Simulation summary

According to rVV10, ZrSn3S6Te2 in P3m1 has a bulk elastic modulus of 35 GPa.